DFT results

Task: estimate the DFT-r2SCAN result for GaAlSb2 in Cm, #8.
Answer: DOS within ~0.2 eV of E_F 0.378 states/eV per atom and Fermi velocity averaged over the Fermi surface 9.488 10⁵ m/s

Q: What does r2SCAN+D3(BJ) give for an isolated sheet of 1T-VS2 (layer count 1)?
A: The DOS within ~0.2 eV of E_F is 0.760 states/eV per atom.

Task: estimate the DFT-PBEsol result for the (0 0 1) facet of MoRuNi in C2/m, #12 (d_slab = 6.0 Å).
Answer: DOS within ~0.2 eV of E_F 1.222 states/eV per atom

Task: estimate the DFT-PBE result for the (1 1 1) facet of fcc Co (d_slab = 15.9 Å) (remark: doubtful).
Answer: DOS within ~0.2 eV of E_F 2.465 states/eV per atom

Task: estimate the DFT (LDA) result for the (001) surface of Cu3Al in Pmmn (4.6 Å film) (remark: doubtful).
Answer: DOS within ~0.2 eV of E_F 0.358 states/eV per atom

Q: What does DFT-PBEsol give for the (100) surface of SrFe2O3 in Cmmm (7.7 Å film)?
A: The DOS within ~0.2 eV of E_F is 0.589 states/eV per atom, the spin polarisation near the Fermi level is -92.58 % and the maximum site-projected spin moment is 2.928 μB.

Q: What does DFT-r2SCAN give for delta-TiN?
A: The DOS within ~0.2 eV of E_F is 0.413 states/eV per atom and the Fermi velocity averaged over the Fermi surface is 7.244 10⁵ m/s.

Q: What does DFT-PBEsol give for the (110) surface of In in Im-3m (10.8 Å film)?
A: The DOS within ~0.2 eV of E_F is 0.529 states/eV per atom.